DFT results

triclinic MnAsSe2S2 (P-1) by HSE12s -> largest spin moment on one atom 3.794 μB
tetragonal NiZnAs (nickel zinc arsenide) (P4/nmm) by SevenNet-l3i5 (machine-learned potential) -> elastic constant C44 22.66 GPa, Poisson's ratio (Hill average) 0.413, longitudinal speed of sound in a polycrystal 4.007 km/s, transverse speed of sound in a polycrystal 1.546 km/s, elastic Debye temperature 212.7 K
monoclinic Li2UBr6 (lithium uranium bromide) (C2/m), (110) facet, 11.3 Å thick film by N12 -> net moment 0.22 μB per atom
trigonal intermetallic Hf2NiCu3Ga2 (P3m1), (11-20) facet, 10.3 Å thick film by DFT-PBEsol -> density of states within about 0.2 eV of the Fermi level 0.622 states/eV per atom
Sc2BiSbTe6 (Cm), neutral Sc interstitial, 30-atom cell, from the pure elements by rVV10 (remark: doubtful) -> defect formation energy -1.23 eV
tetragonal ZrRu2Si2 (zirconium ruthenium silicide) (I4/mmm) by AM05 -> calculated band gap 0.00 eV
tetragonal intermetallic U2Ru2Sn (P4/mbm), (100) facet, 11.2 Å thick film by DFT-r2SCAN -> surface energy 1.71 J/m²
Pb3Zn3V2TeO14 (P321), Bi substituting for Pb, 1 in 6 by r²SCAN+rVV10 -> net spin moment of the cell 1 μB, largest spin moment on one atom 0.357 μB
zincblende aluminum nitride, Hf_{Al}, Hf doping level: 6.25% by TPSSh -> calculated widest gap near the Fermi level 3.772 eV, calculated gap between filled and empty levels 0.000 eV [measured: undoped AlN (zinc blende, F-43m): band gap 5.34 eV (indirect)]
Mg3Cd4S6Se (Cm), As substituting for S (site 2 of 6), 1 in 12 by r²SCANh (remark: doubtful) -> calculated widest gap near the Fermi level 1.342 eV
Sc5Al3N8 (Pmmm) by DFT-r2SCAN -> energy of formation -1.83 eV per atom
orthorhombic Au2Sn2Sb (gold tin antimonide) (Cmc21), Si_{Sn} (next to 3 Au and 1 Sb), 1 out of 12 by PET-OMAD-S (machine-learned potential) -> substitution energy 0.32 eV
Mg3Cu8In (Cm), Li substituting for Cu (site 1 of 4), 1 in 24 by HISS -> density of states within about 0.4 eV of the Fermi level 0.316 states/eV per atom
V3PdCu (I4mm) by MACE-MPA-0 (machine-learned potential) -> elastic constant C44 74.61 GPa, Poisson's ratio (Hill average) 0.349, longitudinal speed of sound in a polycrystal 5.598 km/s, transverse speed of sound in a polycrystal 2.696 km/s, elastic Debye temperature 379.0 K
NbFe2 (Fd-3m), Cu substituting for Fe, 1 in 16 by DFT-r2SCAN -> density of states within about 0.4 eV of the Fermi level 1.078 states/eV per atom, spin polarisation near the Fermi level 20.18 %, largest spin moment on one atom 2.490 μB
PtPd2Te3Se3 (R3), sheet, 1 layer by rVV10 -> cleavage energy 0.74 J/m²
wurtzite InN (P63mc), (10-10) surface, 6.1 Å film by DFT-PBEsol -> ionization potential 5.24 eV
Mg3NiIn3Ge2 (P-62m), (10-10) surface, 6.3 Å film by DFT (LDA) -> density of states within about 0.2 eV of the Fermi level 0.499 states/eV per atom
monoclinic MgZn2Te3 (magnesium zinc telluride) (Cc), Br_{Te} (site 3 of 3), 1 out of 18 by DFT-PBEsol -> calculated widest gap near the Fermi level 1.410 eV, calculated gap between filled and empty levels 0.000 eV
chalcopyrite ZnSnP2 (I-42d), Bi substituting for P, 12.5% Bi by DFT-HSE06 -> lattice constant a 5.768 Å, lattice constant c 11.54 Å, mean distance from the doped site to its 4 nearest neighbours 2.731 Å, change in volume per atom 5.445 %
Li4HF3 (Pm-3m), neutral H vacancy, 32-atom cell by DFT-HSE06 -> calculated widest gap near the Fermi level 3.882 eV, calculated gap between filled and empty levels 2.397 eV, net spin moment of the cell 1 μB, largest spin moment on one atom 0.016 μB
orthorhombic intermetallic Au6Ag5Cu (Immm) by r²SCAN+rVV10 -> energy of formation -0.06 eV per atom
tetragonal barium molybdate, Au_{Mo}, 1 out of 4 by GW (G0W0 from r²SCAN) -> calculated widest gap near the Fermi level 1.978 eV, calculated gap between filled and empty levels 1.471 eV [measured: undoped BaMoO4 (scheelite, I41/a): optical gap 4.5 eV (powder, ball-milled 5 h at 500 rpm, crystallite size 24 nm, UV-Vis absorption)]
Sn7Ge9 (P3m1), neutral Ge vacancy (site 3 of 9), 48-atom cell, Ge-rich by DFT-r2SCAN (remark: doubtful) -> defect formation energy 1.57 eV
tetragonal PbSr3Sb2O (I4mm) by SevenNet-0 (machine-learned potential) -> energy of formation -1.32 eV per atom
tetragonal RhIrLa2P2O2 (P-4m2) by DFT-r2SCAN -> lattice constant a 4.016 Å, lattice constant c 8.631 Å
PtNi2B (Cmcm) by DFT-PBEsol -> volume 10.3 Å³ per atom
NiAl2, (100) film, about 8 Å thick ({100} on the underlying tetragonal axes), with In for the outermost Al by DFT (LDA) (remark: doubtful) -> density of states within about 0.2 eV of the Fermi level 0.370 states/eV per atom
monoclinic Nb2NiGe2 (niobium nickel germanide) (C2/m), (100) facet, 12.8 Å thick film by DFT-HSE06 -> work function 4.25 eV
monoclinic lutetia, (100) facet, 11.2 Å thick film by DFT-HSE06 -> ionization potential 6.26 eV
orthorhombic Ag2ZnI4 (silver tetraiodozincate) (Pmn21), Fe_{Zn}, 1 out of 4 by DFT-r2SCAN -> lattice constant a 9.093 Å, lattice constant b 7.697 Å, lattice constant c 7.336 Å, mean distance from the doped site to its 4 nearest neighbours 2.637 Å, change in volume per atom 0.171 %
PtNi4 (I4/m), neutral H interstitial, 30-atom cell by DFT-r2SCAN -> largest shift of a host atom 0.053 Å